{"formula": "AgS2", "sg": "No. 58", "xc": "DFT (r2SCAN)", "theoretical density [g/cc]": 4.73, "energy relative to competing phases [meV atom⁻¹]": -16, "cohesive energy [eV per atom]": 3.00, "DOS at the Fermi level [per eV per atom]": 0.42}